Calculated properties

Within PBEsol ΔSCF on r2SCAN+rVV10 geometries, a C atom (bonded to 3 H and O) of intact adsorbed MeOH on bare bixbyite In2O3(111) (coverage 0.56 per nm²) is found to have a C 1s binding energy (referenced to the vacuum level of the adsorbate-free surface, calibrated to one measured line) of 291.87 eV.
Within RPBE ΔSCF on r2SCAN+rVV10 geometries, a C atom (bonded to 2 H and 2 C; one of 2 alike) of intact adsorbed trimethyl(pyrrolidino)silane on pristine copper (111) substrate (coverage 0.67 × 10¹⁴ cm⁻²) (remark: its lab check passed, but had no case like this) is found to have an EB(C 1s) (EF = 0, calibrated to one experimental line) of 284.76 eV.
A C atom (in C4H10N; bonded to 2 H, N and C; one of 2 alike) of reacted Ta(NtBu)(NEt2)3 (split into C12H29N3Ta (on Si) and C4H10N (on Si)) on bare Si(100), with buckled dimers (p(2×2)) (coverage 0.42 per nm²) was studied in PBEsol ΔSCF on r2SCAN+rVV10 geometries (remark: its lab check passed, but had no case like this; other products may be lower), where its C 1s binding energy (referenced to the vacuum level of the adsorbate-free surface, calibrated to one measured line) equals 290.42 eV.
A C atom (bonded to 2 O and C, and to O of the surface) of intact adsorbed EtCOOH on pristine monoclinic HfO2(-111) (coverage 0.76 × 10¹⁴ cm⁻²) was studied in r2SCAN ΔSCF on r2SCAN+rVV10 geometries (remark: its lab check passed, but had no case like this; at best metastable, as a reacted form is lower; a bond of the surface opens), where its C 1s binding energy (referenced to the vacuum level of the adsorbate-free surface, calibrated to one measured line) equals 294.27 eV.
Within HSE06 ΔSCF on r2SCAN+rVV10 geometries, a C atom (in C2H3O2; bonded to 2 O and C) of the adsorbed product of the step OH* + AcOH → OAc* + H2O on hydroxylated anatase TiO2 (001) facet with 4.7 singly coordinated OH groups per nm² (coverage 0.78 × 10¹⁴ cm⁻²) (remark: the real surface's full reconstruction is left out; the product may have lower forms; less sure, as electrons probably drifted into a level that the hole pulls down) is found to have a C 1s binding energy (referenced to the vacuum level of the adsorbate-free surface, calibrated to one measured line) of 294.61 eV.
A C atom (in a molecule with no bond to the surface; bonded to 2 C and S) of intact adsorbed PhSH on hydroxylated α-Al2O3(0001), with 15.3 bridging OH per nm² (coverage 0.73 per nm²) was studied in PBEsol ΔSCF on r2SCAN+rVV10 geometries (remark: its lab check passed, but had no case like this), where its C 1s binding energy (referenced to the vacuum level of the adsorbate-free surface, calibrated to one measured line) equals 290.11 eV.
A C atom (bonded to 2 H, C and Al; C-C 1.54 Å, C-Al 2.00 Å) of intact adsorbed AlEt3 on pristine monoclinic ZrO2(-111) (coverage 0.75 × 10¹⁴ cm⁻²) was studied in PBEsol ΔSCF on r2SCAN+rVV10 geometries (remark: its lab check passed, but had no case like this), where its C 1s binding energy (referenced to the vacuum level of the adsorbate-free surface, calibrated to one measured line) equals 288.53 eV.
A C atom (bonded to 3 C and Ru) of intact adsorbed Ru(EtCp)2 on bare Mo(110) (coverage 0.89 per nm²) was studied in RPBE ΔSCF on r2SCAN+rVV10 geometries (remark: its lab check passed, but had no case like this; partly dissociated, with a bond stretched by over 18%), where its EB(C 1s) (EF = 0, calibrated to one experimental line) equals 284.79 eV.
A C atom (bonded to 3 H and N; 2.6 Å above the adsorbate-free surface's top heavy atom; one of 5 alike) of intact adsorbed HfCp(NMe2)3 on clean β-Ga2O3(010) slab (coverage 0.73 × 10¹⁴ cm⁻²) was studied in HSE06 ΔSCF on r2SCAN+rVV10 geometries (remark: its lab check passed, but had no case like this; the surface is metastable, as it has a lower form; partly dissociated, with a bond stretched by over 18%; a bond of the surface opens), where its C 1s binding energy (referenced to the vacuum level of the adsorbate-free surface, calibrated to one measured line) equals 291.40 eV.
Within HSE06 ΔSCF on r2SCAN+rVV10 geometries, a C atom (in CF2; bonded to 2 F, and to O and Si of the surface) of reacted CF2 (inserted into a surface Si-O bond) on a-SiO2 with F coverage of 4.1 nm⁻² (coverage 0.69 × 10¹⁴ cm⁻²) (remark: its lab check passed, but had no case like this; one small patch, and a learned potential made the glass; the surface is metastable, as it has a lower form; other products may be lower) is found to have a C 1s binding energy (referenced to the vacuum level of the adsorbate-free surface, calibrated to one measured line) of 296.91 eV.
Within r2SCAN ΔSCF on r2SCAN+rVV10 geometries, a surface C atom (bonded to 3 C, and to O of the adsorbate; 0.1 Å above the adsorbate-free surface's top heavy atom) beside intact adsorbed MoO2Cl2 on symmetrically dimerized bare diamond(100)(2×1) surface (coverage 0.99 × 10¹⁴ cm⁻²) (remark: its lab check passed, but had no case like this; partly dissociated, with a bond stretched by over 18%) is found to have a C 1s binding energy (referenced to the vacuum level of the adsorbate-free surface, calibrated to one measured line) of 292.13 eV, a C 1s BE shift from the substrate signal of 1.17 eV, a ΔBE_initial(C 1s) vs. substrate peak of 1.23 eV and a core-hole screening contribution to the C 1s BE shift relative to the substrate signal of -0.06 eV.
Within r2SCAN ΔSCF on r2SCAN+rVV10 geometries, a C atom (bonded to H and 2 C, and to Ga of the surface) of intact adsorbed MgCp2 on clean GaAs(110) slab (coverage 0.74 × 10¹⁴ cm⁻²) (remark: its lab check passed, but had no case like this; partly dissociated, with a bond stretched by over 18%) is found to have a C 1s binding energy (referenced to the vacuum level of the adsorbate-free surface, calibrated to one measured line) of 289.00 eV.